DFT results

Li2AgAsI6 (R-3) | DFT-HSE06 | volume: 32.1 Å³ per atom
Mn2RuGaN (P4/mmm) | DFT-HSE06 | largest spin moment on one atom: 3.462 μB
trigonal TiSn3SSe7 (P3m1) | r2SCAN+D3(BJ) | electron effective mass: 0.73 electron masses
tetragonal MoCo3Si2 (P4/mmm) | DFT-r2SCAN | transverse speed of sound in a polycrystal: 3.795 km/s | elastic Debye temperature: 564.2 K